| formula | case | theory | remark | result |
|---|---|---|---|---|
| O interstitial in low-density amorphous InGaZnO4 (5.24 g/cm³) | at a site where it rests at charge 0 as a peroxide ion, with O bonded to Ga at 1.93 Å, In at 2.14 Å, and O bonded to In at 2.24 Å, Zn at 2.31 Å, In at 2.31 Å, Fermi level at the conduction band minimum, against ½O2 | r²SCAN | a learned potential made the glass; not checked against measurements, and a related check on crystals missed; a single hole may be bound too weakly; one site in one model | E_f (q = -1) 0.33 eV |
| V_O defect in the interface region of a-ZrO2 on a-SiO2 | 2.7 Å into the amorphous ZrO2 from interface 1, site bonded to 3 Zr, E_F at the VBM of amorphous ZrO2, vs. O2 molecules | HSE | one site in one model; includes a wider rearrangement of the stack; not converged with the cell's size; not checked against measurements | E_f (q = +1) 0.89 eV; E_f (q = 0) 5.55 eV |
| Ni(CH3CH(CH3)NC(CH2)NCH(CH3)CH3)(iPr-amd) adsorbed on Si-terminated NiSi2(111) | iPr-amd: N,N'-diisopropylacetamidinate | rev-vdW-DF2 | this method missed its lab check | formation energy relative to Ni(s), CH4(g), NH3(g) and H2(g) 11.61 eV |
| RhH(PF3)3 adsorbed on Rh(111) with an P precoverage of 5.1 nm⁻² | 1.57 nm² surface supercell | r2SCAN+rVV10//rev-vdW-DF2 | the same calculation in rev-vdW-DF2 missed its lab check on clean surfaces; the slab's lower magnetic state isn't used | formation energy relative to Rh(s), HF(g), PH3(g) and H2(g) -7.84 eV; adsorption energy relative to that on the clean surface (positive = destabilized) 1.34 eV |